ZrSnS4 in P2/m, nanosheet, 1 layer thick by optB88-vdW → ionization potential 6.57 eV
Ga6P3Sb2As in C2, (100) surface plane, 18.4 Å thick by PBE → ionization potential 4.82 eV
berndtite (stannic sulfide) in P-3m1, nanosheet, 4-layer-thick film by PBE+D3(BJ) → ionization potential 6.63 eV [measured: SnS2 (P-3m1): ionisation energy = 6.44 eV (single crystal, 300 K, slight surface contamination, possible band bending, XPS)]
titanium(IV) oxide in P6_222, (11-20) surface plane, 9.5 Å thick by PBEsol → ionization potential 7.26 eV [measured: TiO2 (phase not stated): ionisation energy = 7.3 eV]
PbSnSeTe in R3m, (11-20) surface plane, 6.6 Å thick by PBEsol → ionization potential 4.43 eV
Sn2Pt2S7Se in Cm, nanosheet, 1 layer thick by r²SCAN+D3(BJ) (remark: doubtful) → ionization potential 6.61 eV
hafnium zirconate in Cmmm, (100) surface plane, 10.3 Å thick by LDA → ionization potential 7.29 eV
Mo2S3Se in Cm, nanosheet, 2-layer-thick film by r²SCAN+D3(BJ) (remark: doubtful) → ionization potential 5.13 eV
Mo2SSe3 in P2_1/m, nanosheet, 1 layer thick by HSE06@PBE (remark: doubtful) → ionization potential 5.38 eV
MgZn2O3 in P3m1, (11-20) surface plane, 9.8 Å thick by PBE → ionization potential 5.63 eV
zircon-type LuPO4 in I41/amd, (110) surface, 9.6 Å film by HSE06@PBE → ionization potential 8.83 eV
In4GaSb5 in R3m, (11-20) surface plane, 4.6 Å thick by PBEsol → ionization potential 4.83 eV
CsCl-type CsI in Pm-3m, (110) surface, 12.7 Å film by PBEsol → ionization potential 4.97 eV [measured: CsI (Pm-3m): ionisation energy = 6.45 eV (photoelectric threshold)]
alpha-Sn in Fd-3m, (111) surface, 7.6 Å film, hydrogen-capped by PBEsol → ionization potential 4.67 eV
wurtzite magnesium monoxide, (10-10) surface plane, 8.6 Å thick by r2SCAN → ionization potential 5.68 eV [measured: MgO (Fm-3m): ionisation energy = 9.1 eV (UPS)]
NbVO5 in Cm, (010) surface, 7.4 Å film by r2SCAN → ionization potential 7.31 eV